Formula & Space group & Method & Result \\
\hline
AuY$_4$Te & #62 & DFT-r2SCAN & average QTAIM charge of Y 1.15 e; average QTAIM charge of Au -2.75 e; average QTAIM charge of Te -1.84 e \\
Y$_8$NSe$_3$S$_3$ & #166 & DFT-r2SCAN & average QTAIM charge of Y 1.59 e; average QTAIM charge of N -2.14 e; average QTAIM charge of Se -1.65 e; average QTAIM charge of S -1.88 e \\
MnVB & #189 & DFT-r2SCAN & average QTAIM charge of V 1.18 e; average QTAIM charge of Mn 0.01 e; average QTAIM charge of B -1.18 e \\
RaBAsO$_5$ & #152 & DFT-r2SCAN & average QTAIM charge of Ra 1.73 e; average QTAIM charge of B 2.44 e; average QTAIM charge of As 2.82 e; average QTAIM charge of O -1.40 e \\
AlAgLa$_2$Te$_5$ & #36 & r2SCAN+rVV10 & average QTAIM charge of Ag 0.22 e; average QTAIM charge of La 1.72 e; average QTAIM charge of Al 1.97 e; average QTAIM charge of Te -1.13 e \\
ZnGeTeO6 & P312 & DFT-r2SCAN & average QTAIM charge of Zn 1.47 e; average QTAIM charge of Ge 2.54 e; average QTAIM charge of Te 3.43 e; average QTAIM charge of O -1.24 e \\
Sc$_4$CaSe$_5$ & #12 & DFT-r2SCAN & average QTAIM charge of Ca 1.43 e; average QTAIM charge of Sc 1.59 e; average QTAIM charge of Se -1.55 e \\
Co$_3$SrB$_2$ & #191 & DFT-r2SCAN & average QTAIM charge of Sr 1.21 e; average QTAIM charge of Co -0.09 e; average QTAIM charge of B -0.47 e \\
Na4AgTeO6 & C2/c & DFT-r2SCAN & average QTAIM charge of Na 0.87 e; average QTAIM charge of Ag 0.89 e; average QTAIM charge of Te 3.31 e; average QTAIM charge of O -1.28 e \\
In$_3$MgCa$_2$ & #69 & DFT-r2SCAN & average QTAIM charge of Ca 1.32 e; average QTAIM charge of Mg 1.22 e; average QTAIM charge of In -1.29 e \\
Ir$_6$RuV$_3$ & #11 & DFT-r2SCAN & average QTAIM charge of V 1.29 e; average QTAIM charge of Ru 0.11 e; average QTAIM charge of Ir -0.66 e \\
AgRbCsSb & #40 & r2SCAN+rVV10 & average QTAIM charge of Cs 0.68 e; average QTAIM charge of Rb 0.74 e; average QTAIM charge of Ag -0.34 e; average QTAIM charge of Sb -1.07 e \\